{"compound": "zincblende CdTe", "system": "aluminum in an interstitial position (Alᵢ)", "method": "DD-RSH-CAM", "dNN(Al–Te) at q = +3 [Å]": 2.63}